With binary-encounter-Bethe (BEB) theory on G0W0 levels//ωB97X-D3(BJ), we obtain for gaseous GaF2Br (name: bromodifluorogallium) (remark: not checked against measurements) a total electron ionization cross section at 100 eV of 8.50 Å², a total electron ionization cross section at 200 eV of 7.40 Å², a total electron ionization cross section at 500 eV of 4.82 Å² and a total electron ionization cross section at 1000 eV of 3.09 Å².

With binary-encounter-Bethe (BEB) theory on G0W0 levels//ωB97X-D3(BJ), we obtain for gaseous NbCl4(NHtBu) (name: (tert-butylamido)tetrachloroniobium) (remark: not checked against measurements) a total electron ionization cross section at 100 eV of 31.0 Å², a total electron ionization cross section at 200 eV of 24.2 Å², a total electron ionization cross section at 500 eV of 14.0 Å² and a total electron ionization cross section at 1000 eV of 8.44 Å².

Calculations on gaseous HO2 (name: hydroperoxyl radical) with binary-encounter-Bethe (BEB) theory on G0W0 levels//ωB97X-D3(BJ) (remark: not checked against measurements) yield a total electron ionization cross section at 100 eV of 3.58 Å², a total electron ionization cross section at 200 eV of 3.16 Å², a total electron ionization cross section at 500 eV of 2.02 Å² and a total electron ionization cross section at 1000 eV of 1.27 Å².

With binary-encounter-Bethe (BEB) theory on G0W0 levels//ωB97X-D3(BJ), we obtain for gaseous GeCl3(O2CH) (name: trichloro(formato)germane) (remark: not checked against measurements) a total electron ionization cross section at 100 eV of 16.8 Å², a total electron ionization cross section at 200 eV of 13.5 Å², a total electron ionization cross section at 500 eV of 7.93 Å² and a total electron ionization cross section at 1000 eV of 4.81 Å².

Calculations on gaseous 1,3-C4F6 (name: hexafluoro-1,3-butadiene) with binary-encounter-Bethe (BEB) theory on G0W0 levels//ωB97X-D3(BJ) (remark: not checked against measurements) yield a total electron ionization cross section at 100 eV of 13.2 Å², a total electron ionization cross section at 200 eV of 12.0 Å², a total electron ionization cross section at 500 eV of 7.91 Å² and a total electron ionization cross section at 1000 eV of 5.03 Å².

Calculations on gaseous TiCl4(OMe2) (name: tetrachloro(dimethyl ether)titanium) with binary-encounter-Bethe (BEB) theory on G0W0 levels//ωB97X-D3(BJ) (remark: not checked against measurements) yield a total electron ionization cross section at 100 eV of 24.2 Å², a total electron ionization cross section at 200 eV of 19.1 Å², a total electron ionization cross section at 500 eV of 11.1 Å² and a total electron ionization cross section at 1000 eV of 6.73 Å².

With binary-encounter-Bethe (BEB) theory on G0W0 levels//ωB97X-D3(BJ), we obtain for gaseous ZnMe(NCO) (name: (isocyanato)(methyl)zinc) (remark: not checked against measurements) a total electron ionization cross section at 100 eV of 10.6 Å², a total electron ionization cross section at 200 eV of 9.17 Å², a total electron ionization cross section at 500 eV of 5.94 Å² and a total electron ionization cross section at 1000 eV of 3.79 Å².